r2SCAN gives rhombohedral BeAl$_{2}$Ta$_{2}$O$_{9}$ [R$\bar{3}$c] a ρ of 7.02 g/cm³, a formation energy with respect to competing phases of 58 meV/atom and a cohesive energy of 6.87 eV/atom.
PBEsol gives orthorhombic Al$_{2}$CrN$_{3}$ [Cmc2$_{1}$] a ρ of 3.82 g/cm³, a formation energy with respect to competing phases of 291 meV/atom and a density of states at the Fermi level of 0.44 per eV per atom.
r2SCAN gives B20 MnSi [P213] a ρ of 5.83 g/cm³, a formation energy with respect to competing phases of -11 meV/atom, a cohesive energy of 4.28 eV/atom and a density of states at the Fermi level of 0.25 per eV per atom. When it is measured, the density is 5.82 g/cm³.
r2SCAN predicts that orthorhombic SrTi$_{2}$O$_{5}$ [Pmmn] has a ρ of 3.99 g/cm³, a formation energy with respect to competing phases of 17 meV/atom and a cohesive energy of 6.56 eV/atom.
r2SCAN predicts that cubic In$_{2}$GaS$_{4}$ [Fd$\bar{3}$m] has a ρ of 4.57 g/cm³, a formation energy with respect to competing phases of 105 meV/atom, a cohesive energy of 3.45 eV/atom and a density of states at the Fermi level of 0.26 per eV per atom.
r2SCAN gives hexagonal TiMo$_{2}$C$_{3}$ [P6$_{3}$/mmc] a ρ of 7.43 g/cm³, a cohesive energy of 6.83 eV/atom and a density of states at the Fermi level of 0.294 per eV per atom.
LDA predicts that orthorhombic ScZr$_{2}$Rh$_{2}$PtIn$_{3}$ [Amm2] has a ρ of 9.88 g/cm³, a formation energy with respect to competing phases of 43 meV/atom and a density of states at the Fermi level of 0.69 per eV per atom.
PBEsol predicts that BaAg8 [Cmcm] has a ρ of 8.53 g/cm³, a formation energy with respect to competing phases of 55 meV/atom and a density of states at the Fermi level of 0.29 per eV per atom.
r2SCAN gives monoclinic AuZn$_{2}$InSb$_{8}$ [P2$_{1}$] a ρ of 5.98 g/cm³, a formation energy with respect to competing phases of 47 meV/atom and a cohesive energy of 2.49 eV/atom.
r2SCAN+U gives tetragonal CuBeO$_{2}$ [P4$_{2}$/mmc] a ρ of 4.98 g/cm³ and a formation energy with respect to competing phases of 30 meV/atom.
r2SCAN+D4 gives orthorhombic ZnSeO$_{3}$ [Pnma] a ρ of 5.65 g/cm³ and a formation energy with respect to competing phases of 29 meV/atom. In experiments on ZnSeO3 (β), the density is 4.71 g/cm³.
r2SCAN gives cubic TiFeIrAl [F$\bar{4}$3m] a ρ of 10.20 g/cm³, a formation energy with respect to competing phases of -61 meV/atom and a cohesive energy of 5.81 eV/atom.